DFT results

Ga2LuAlO6 [R3], -2% uniaxial strain along [0001] by PBE => average strain perpendicular to the loading direction 0.400 %
GeScSb3S7 [P3m1], uniaxially strained by -2% along [0001] by rVV10 => average strain perpendicular to the loading direction 0.363 %
GaAlNP [P3m1], uniaxially strained by +1.2% along [11-20] by PBEsol => average strain perpendicular to the loading direction -0.321 %
InGaAlSb3 [P3m1], +3.6% uniaxial strain along [11-20] by PBEsol => average strain perpendicular to the loading direction -1.008 %